DFT results

crystal, space group, case, functional, result
RhIrMo6, Pm-3, -, DFT-r2SCAN, ΔH_f -0.04 eV per atom
PtZrVS6, P3m1, cell parameters taken from HfZrPtS6, rev-vdW-DF2, density of states within about 0.2 eV of the Fermi energy 0.375 states/eV per atom; spin polarisation near the Fermi level 77.27 %; maximum atom-resolved spin moment 1.247 Bohr magnetons
AlGa3Au2Ca2, Cm, "uniaxially strained by +3.6% along [100], zero transverse strain", MS-B86bl, calculated band-gap energy 0.00 eV
Hf2Sc3N4, R-3m, -, PET-OMAD-S (machine-learned potential), lowest optical-branch frequency at the BZ center (negative for an imaginary mode) 67.19 cm^-1